Cr4OF11 (No. 5) was studied in r2SCAN+U, where its bulk elastic modulus equals 50 GPa. Within r2SCAN+U, NiP2O7 (No. 2) is found to have an elastic constant C11 of 107 GPa, an elastic constant C12 of 27.0 GPa, an elastic constant C13 of 22.6 GPa, an elastic constant C22 of 132 GPa, an elastic constant C23 of 26.3 GPa and an elastic constant C33 of 70.8 GPa. Within r2SCAN meta-GGA, CsFeIrO6 (P312) is found to have a molecular-field ordering temperature of 536 K and a θCW of 536 K. Ca2Pd2Pt (No. 71) was studied in r2SCAN meta-GGA, where its V/N equals 20.8 Å3/atom. Ca2InGaSe5 (Cmc21) was studied in r2SCAN+rVV10 shifted to the HSE06 gap, where its calculated blueshift of the absorption onset from the bandgap equals 0.25 eV, its direct absorption onset at α = 10 μm⁻¹ equals 2.86 eV, its direct absorption coefficient at 589 nm equals 0.00 per μm and its theoretical maximum power conversion efficiency of a 0.5 μm thick solar cell from direct absorption equals 15.2 %. Within r2SCAN+rVV10, Ba2CdBiAs (No. 36) is found to have a V/N of 35.6 Å3/atom. Within r2SCAN+U, Sr2MnO3F (No. 129) is found to have an elastic constant C11 of 221 GPa, an elastic constant C12 of 84.2 GPa, an elastic constant C13 of 64.4 GPa, an elastic constant C33 of 186 GPa, an elastic constant C44 of 44.3 GPa and an elastic constant C66 of 83.1 GPa. Sc3Al (No. 194) was studied in r2SCAN meta-GGA, where its average volume of scandium atoms by Bader partitioning equals 15.6 Å3 and its average volume of aluminum atoms by Bader partitioning equals 36.8 Å3. Within r2SCAN meta-GGA, ZrMnNi6 (No. 123) is found to have a N_4d(EF) of Zr in states/(eV·Zr atom) of 0.20, a N_3d(EF) of Mn in states/(eV·Mn atom) of 0.19 and a N_3d(EF) of Ni in states/(eV·Ni atom) of 0.57. Within r2SCAN + SOC, Ge2O3(SO4) (No. 31) is found to have an Eg (r2SCAN+SOC) of 4.20 eV. Within HSE06 hybrid DFT, BaPdSe2 (No. 63) is found to have a calculated minimum vertical gap between the valence and conduction bands of 1.04 eV, a calculated band gap including spin-orbit coupling of 0.99 eV and a calculated SOC-corrected minimum direct gap of 1.00 eV. Within r2SCAN+rVV10, Ba4AgTe3 (No. 47) is found to have a N_4d(EF) of Ag in states/(eV·Ag atom) of 0.026, a N_5d(EF) of Ba in states/(eV·Ba atom) of 1.04, a N_5s(EF) of Te in states/(eV·Te atom) of 0.014 and a N_5p(EF) of Te in states/(eV·Te atom) of 0.057. Within r2SCAN+rVV10, ZrGeSeS3 (No. 36) is found to have a modulus of elasticity in shear of 21.4 GPa, an elastic modulus of 52.4 GPa, a Poisson coefficient of 0.23, a D_calc of 4.18 g/cm3, a bulk modulus (K) of 27.7 GPa and an elastic anisotropy (universal index) of 2.0. Within r2SCAN meta-GGA, ScCu2Ga2 (No. 71) is found to have a 3d orbital population per Sc atom (occupied states) of 1.9, a barycentre of the filled part of the Sc 3d band referenced to the Fermi energy of -1.91 eV, a 3d orbital population per Cu atom (occupied states) of 9.7, a barycentre of the filled part of the Cu 3d band referenced to the Fermi energy of -3.31 eV, a 4s orbital population per Ga atom (occupied states) of 1.2 and a barycentre of the filled part of the Ga 4s band referenced to the Fermi energy of -6.98 eV. InAl4Te7 (No. 31) was studied in r2SCAN+rVV10, where its ΔE_hull equals 72 meV/atom, its atomization energy per atom equals 3.37 eV per atom, its D_calc equals 4.54 g/cm3 and its heat of formation with spin-orbit effects included equals -0.431 eV per atom. Within r2SCAN meta-GGA, Li2Th(AsO4)2 (No. 14) is found to have a bulk modulus divided by modulus of rigidity of 1.98, a longitudinal sound velocity vL of 4.68 km s⁻¹, a shear-wave speed cs of 2.57 km s⁻¹, a mean sound speed of 2.87 km s⁻¹, a ΘD of 363 K and a κ_min of 0.99 W m-1 K-1.